1. Mg2Au4AlGa [P-3m1, #164], m/n superlattice, m = 1, n = 1: DFT-PBEsol formation energy per atom -0.51 eV atom⁻¹
2. ZnGaPO [Pmc21, #26]: hybrid DFT (HSE06) (remark: doubtful: it includes the strain energy of another functional's geometry) formation energy per atom -0.82 eV atom⁻¹